* TiN(100) surface without adsorbates, one impact of a neutral 15 eV Ar atom, incident along the normal, aimed at a point 0.1 Å from the middle of the widest gap between the top atoms, on a line that passes 1.40 Å from N at the top and 1.58 Å from N at the top, slab at 0 K, depths below the host's highest atom, negative above it: r2SCAN molecular dynamics (remark: one trajectory, not a mean) gain in potential energy (at 66.1 fs) 9.79 eV, gain in potential energy (at 85.8 fs) 8.49 eV, gain in potential energy (at 102.6 fs) 4.70 eV, gain in potential energy (at 116.6 fs) 5.23 eV, gain in potential energy (at 130.7 fs) 4.12 eV, gain in potential energy (at 144.7 fs) 4.29 eV
* reconstructed bare monoclinic HfO2(001) with 11.4 nm⁻² of O sites then each taken by 2 F, recoil ejection of HfF from the surface, kick along the outward normal to the group HfF as a whole with ligands that it shared with its neighbours, which has 2 Hf-O, 4 Hf-F and 1 F-Hf bonds to the surface and whose Hf lies 1.22 Å below the highest atom, 1.06 nm² cell at 0 K, one trajectory after a recoil of 20.23 eV: r2SCAN molecular dynamics (remark: may be off, as the trajectory didn't conserve energy well) gain in potential energy (at 13.36 fs) 2.38 eV, gain in potential energy (at 24.59 fs) 4.12 eV, gain in potential energy (at 39.11 fs) 6.32 eV, gain in potential energy (at 55.69 fs) 8.19 eV, gain in potential energy (at 76.81 fs) 8.82 eV, gain in potential energy (at 101.27 fs) 11.03 eV
* hydroxylated α-cristobalite SiO2(101) surface (4.9 ≡Si–OH per nm²) with HF added at 2.5 per nm², one impact of a neutral 50 eV Ar atom, incident along the normal, aimed at a point 0.1 Å from the highest Si atom, on a line that passes 0.65 Å from F 0.4 Å above the top and 0.10 Å from Si 1.1 Å below the top, slab at 0 K, depths below the host's highest atom, negative above it: r2SCAN molecular dynamics (remark: the total energy wasn't well conserved; one trajectory, not a mean) gain in potential energy (at 226.9 fs) 15.98 eV, gain in potential energy (at 550.6 fs) 9.87 eV
* initially bare Si(100), with buckled dimers (p(2×2)), after adding 13.5 Cl per nm², one impact of a neutral 25 eV Ar atom, incident along the normal, on a line that passes 1.76 Å from Cl 2.7 Å below the top and 1.50 Å from Si 7.7 Å below the top, slab at 0 K, depths below the host's highest atom, negative above it: r2SCAN molecular dynamics (remark: one trajectory, not a mean) gain in potential energy (at 38.3 fs) 3.25 eV, gain in potential energy (at 44.9 fs) 4.79 eV, gain in potential energy (at 108.5 fs) 13.88 eV, gain in potential energy (at 257.7 fs) 9.81 eV, gain in potential energy (at 452.7 fs) 9.64 eV, gain in potential energy (at 725.7 fs) 6.22 eV
* clean W(110) surface, one impact of a neutral 25 eV Ne atom, incident along the normal, aimed at a point 0.1 Å from the highest W atom, on a line that passes 0.10 Å from W at the top and 1.48 Å from W 2.1 Å below the top, slab at 0 K, depths below the host's highest atom, negative above it: r2SCAN molecular dynamics (remark: one trajectory, not a mean) gain in potential energy (at 0.8 fs) -0.02 eV, gain in potential energy (at 5 fs) 0.00 eV, gain in potential energy (at 9.3 fs) 0.20 eV, gain in potential energy (at 13.5 fs) 2.31 eV, gain in potential energy (at 19.1 fs) 22.75 eV, gain in potential energy (at 21.7 fs) 10.01 eV
* rearranged form of amorphous Si3N4 with NH2 and NH, then modified (added HCl: 6.9 per nm²), recoil ejection of SiCl2 from the surface, kick along the outward normal to the group SiCl2 as a whole, which has 2 Si-N bonds to the surface and whose Si lies 4.09 Å below the highest atom, 1.16 nm² cell at 0 K, one trajectory after a recoil of 28.07 eV: r2SCAN molecular dynamics (remark: a learned potential made the glass) gain in potential energy (at 7.3 fs) 1.91 eV, gain in potential energy (at 14.65 fs) 4.62 eV, gain in potential energy (at 22.08 fs) 7.05 eV, gain in potential energy (at 31.04 fs) 9.43 eV, gain in potential energy (at 40.45 fs) 11.07 eV, gain in potential energy (at 50.54 fs) 12.48 eV
* surface obtained by adding 3.6 F atoms per nm² to bare Mo(110), recoil ejection of MoF from the surface, kick along the outward normal to the group MoF as a whole with ligands that it shared with its neighbours, which has 10 Mo-Mo and 2 F-Mo bonds to the surface and whose Mo lies 1.43 Å below the highest atom, 0.84 nm² cell at 0 K, one trajectory after a recoil of 9.093 eV: r2SCAN molecular dynamics gain in potential energy (at 147.11 fs) 7.62 eV, gain in potential energy (at 194.71 fs) 7.86 eV, gain in potential energy (at 260.09 fs) 8.17 eV
* surface obtained by adding 0.8 F atoms per nm² to bare Al(100), recoil ejection of AlF from the surface, kick along the outward normal to the group AlF as a whole with ligands that it shared with its neighbours, which has 8 Al-Al and 1 F-Al bonds to the surface and whose Al lies 1.16 Å below the highest atom, 1.27 nm² cell at 0 K, one trajectory after a recoil of 3.124 eV: r2SCAN molecular dynamics gain in potential energy (at 161.05 fs) 2.35 eV
* GaN(0001) with an F to top-Ga ratio of 3:4, recoil ejection of N from the surface, kick along the outward normal to the N atom, which has 4 N-Ga bonds to the surface and lies 2.34 Å below the highest atom, 1.05 nm² cell at 0 K, one trajectory after a recoil of 11.44 eV: r2SCAN molecular dynamics gain in potential energy (at 56.39 fs) 8.77 eV, gain in potential energy (at 71.01 fs) 9.11 eV
* chlorine-terminated germanium (111) surface with one Cl on each topmost atom, recoil ejection of GeCl from the surface, kick along the outward normal to the group GeCl as a whole, which has 3 Ge-Ge bonds to the surface and whose Ge lies 2.16 Å below the highest atom, 1.25 nm² cell at 0 K, one trajectory after a recoil of 5.81 eV: r2SCAN molecular dynamics gain in potential energy (at 181.24 fs) 4.68 eV, gain in potential energy (at 221.42 fs) 4.48 eV, gain in potential energy (at 261.61 fs) 4.38 eV
* restructured form of amorphous InGaZnO4 with OH, subsequently with OH swapped for Br at 3.4/nm², recoil ejection of Zn from the surface, kick along the outward normal to the Zn atom, which has 3 Zn-O and 1 Zn-Br bonds to the surface and lies 1.80 Å below the highest atom, 1.16 nm² cell at 0 K, one trajectory after a recoil of 13.34 eV: r2SCAN molecular dynamics (remark: a learned potential made the glass) gain in potential energy (at 8.54 fs) 0.81 eV, gain in potential energy (at 17.52 fs) 2.31 eV, gain in potential energy (at 26.52 fs) 2.33 eV, gain in potential energy (at 37.02 fs) 2.42 eV, gain in potential energy (at 47.52 fs) 3.78 eV, gain in potential energy (at 59.52 fs) 5.41 eV
* AlN(10-10) with one NH2 on each top Al and one H on each top N, recoil ejection of NH2 from the surface, kick along the outward normal to the group NH2 as a whole, which has 1 N-Al bond to the surface and whose N lies 0.77 Å below the highest atom, 0.93 nm² cell at 0 K, one trajectory after a recoil of 5.448 eV: r2SCAN molecular dynamics gain in potential energy (at 6.89 fs) 1.23 eV, gain in potential energy (at 14.95 fs) 2.65 eV, gain in potential energy (at 25.42 fs) 3.64 eV, gain in potential energy (at 38.92 fs) 4.30 eV, gain in potential energy (at 55.42 fs) 4.62 eV, gain in potential energy (at 73.42 fs) 4.62 eV